Simulation summary

| Formula | Space group | Case | Functional | Remark | Formation energy [eV] |
|---|---|---|---|---|---|
| CsAgF$_{3}$ | #65 | V$_\text{Cs}^{×}$ defect, pure-element reservoirs, 30-atom supercell | DFT-HSE06 | doubtful: it includes the strain energy of another functional's geometry | 5.0 |
| CdHg5S6 | P1 | neutral Hg vacancy (site 3 of 3), 24-atom cell, from the pure elements | MS0 | doubtful: it includes the strain energy of another functional's geometry | 2.3 |
| NaTaN$_{2}$ | #122 | V$_\text{Na}^{×}$ defect, pure-element reservoirs, 32-atom supercell | r2SCAN+D3(BJ)-ATM | - | 3.9 |
| BaSr$_{2}$ZnF$_{8}$ | #10 | V$_\text{F}^{×}$ defect (4-fold site), pure-element reservoirs, 36-atom supercell | DFT-r2SCAN | - | 5.7 |
| La$_{2}$AgIn$_{3}$ | #156 | V$_\text{La}^{×}$ defect (site 2 of 2), pure-element reservoirs, 36-atom supercell | DFT-r2SCAN | - | 3.0 |
| NbIn | #139 | Nb$_\text{In}^{×}$ defect, supercell size: 24 atoms, chemical potential limit: Nb-rich | DFT-r2SCAN | - | 0.9 |
| Cu$_{3}$SiTe$_{4}$ | #121 | V$_\text{Cu}^{×}$ defect (site 2 of 2), pure-element reservoirs, 32-atom supercell | PET-OMAD-S (machine-learned potential) | - | 0.4 |
| AgCu$_{8}$Se$_{6}$ | #148 | Cu$_\text{i}^{×}$ defect, pure-element reservoirs, 30-atom supercell | rMS-RPBEl | doubtful: it includes the strain energy of another functional's geometry | 0.4 |